Computed values

compound, symmetry, system, theory, remark, result
rhombohedral O6 Sc3 V1, "R3, no. 146", -, DFT-r2SCAN, -, N(E) within ~0.2 eV of EF 0.645 states/eV per atom; degree of spin polarisation around EF 100 %; largest local magnetic moment (spin contribution) 1.811 Bohr magnetons
Ti4CoRh, P4/mmm, -, DFT (LDA), -, N(E) within ~0.2 eV of EF 0.726 states/eV per atom
orthorhombic B6 Ca1 Cr1 V1, "Imm2, no. 44", +1.6% isotropic strain within the (001) plane, vdW-DF3-opt1, -, N(E) within ~0.2 eV of EF 0.414 states/eV per atom
trigonal Sb2 Sc3 Te1, "P3̄m1, no. 164", -, DFT (LDA), -, N(E) within ~0.2 eV of EF 0.365 states/eV per atom
SnSiAs2, I-42d, -, WC, -, N(E) within ~0.2 eV of EF 0.121 states/eV per atom
ZnHgSSe, P2/m, -, DFT-PBEsol, -, N(E) within ~0.2 eV of EF 0.272 states/eV per atom
monoclinic Bi1 Se3 Te1, "P2₁/m, no. 11", 2 GPa, DFT-PBEsol, -, N(E) within ~0.2 eV of EF 0.352 states/eV per atom
hexagonal Ce1 Cu1 Pb1, "P6₃/mmc, no. 194", -, DFT-r2SCAN, doubtful: it relaxed to a cell whose proportions differ from the given one's by over 8%, N(E) within ~0.2 eV of EF 0.246 states/eV per atom; degree of spin polarisation around EF 53.92 %; largest local magnetic moment (spin contribution) 1.036 Bohr magnetons
rhombohedral Ir4 Sc3 Zn1, "R3̄m, no. 166", -, HLE17, -, N(E) within ~0.2 eV of EF 0.341 states/eV per atom
cubic Cl6 Cs2 Li1 Mn1, "Fm3̄m, no. 225", -, optPBE-vdW, -, N(E) within ~0.2 eV of EF 0.355 states/eV per atom; degree of spin polarisation around EF 100 %; largest local magnetic moment (spin contribution) 3.729 Bohr magnetons
tetragonal Co4 Fe3 Ni1, "P4̄m2, no. 115", -, DFT-HSE06, -, N(E) within ~0.2 eV of EF 0.346 states/eV per atom; degree of spin polarisation around EF -51.68 %; largest local magnetic moment (spin contribution) 3.117 Bohr magnetons
δ-AuSn, P63/mmc, -, r²SCAN-L, -, N(E) within ~0.2 eV of EF 0.339 states/eV per atom; average band velocity magnitude at EF 11.31 10⁵ m/s
monoclinic Ag1 Cu1 Ga2 W4, "Pm, no. 6", -1.5% isotropic strain within the (001) plane, r²SCAN+SOC, -, N(E) within ~0.2 eV of EF 0.401 states/eV per atom
orthorhombic As3 Cs4 Tl1, "Pmm2, no. 25", -, SG4, -, N(E) within ~0.2 eV of EF 0.390 states/eV per atom
monoclinic As4 Re1 Rh3, "Pm, no. 6", -, DFT-r2SCAN, -, N(E) within ~0.2 eV of EF 0.508 states/eV per atom
trigonal Al4 Pb1, "P3̄m1, no. 164", -, DFT-PBEsol, -, N(E) within ~0.2 eV of EF 0.447 states/eV per atom